First-principles data

## In<sub>0.25</sub>Ga<sub>0.75</sub>Sb/Al<sub>0.3125</sub>Ga<sub>0.6875</sub>Sb interface grown on InAs(001)
HSE06 + SOC results
electron barrier from the first layer into the second: 0.371 eV
hole barrier from the first layer into the second: 0.213 eV
calculated first layer's gap: 0.411 eV
calculated second layer's gap: 0.996 eV

## BaSn<sub>0.5</sub>Ge<sub>0.5</sub>O<sub>3</sub>/SrHf<sub>0.5</sub>Ti<sub>0.5</sub>O<sub>3</sub> interface grown on BaSn<sub>0.5</sub>Ge<sub>0.5</sub>O<sub>3</sub>(001)
a dielectric-dependent hybrid + SOC results
remark: this method failed a lab check: barrier for electrons
electron barrier from the first layer into the second: 2.64 eV